{"compound": "Ga3Au6Sr2", "space_group": "R-3c, No. 167", "system": "v_Ga^0 center", "method": "r²SCAN", "change in total supercell magnetisation on introducing a vacancy [μB]": 0.00}
{"compound": "Rh5Cr", "space_group": "Cmmm, No. 65", "system": "v_Rh^0 center", "method": "r²SCAN", "change in total supercell magnetisation on introducing a vacancy [μB]": 0.41}